HSE gives La on Zr's site next to a vacancy of O in monoclinic ZrO2 in P21/c (charge -2, spin 1/2, on the O site with 3 Zr at a mean 2.09 Å, about C1 symmetry, nucleus: Zr with 6 O at 2.05 to 2.35 Å, 3.31 Å from the atom with the most spin) (remark: hardly checked against measurements for such a metal; much of the isotropic part may be the PAW potential's error; the isotropic part is numerically unsure by about 3 MHz; the orbital term is left out, and may be large; the isotropic part lacks core polarization) a ⁹¹Zr principal hyperfine coupling constant of smallest magnitude of 5.90 MHz, an intermediate-magnitude principal value of the ⁹¹Zr hyperfine tensor of 8.59 MHz and a ⁹¹Zr hyperfine interaction tensor eigenvalue of greatest magnitude of 16.6 MHz.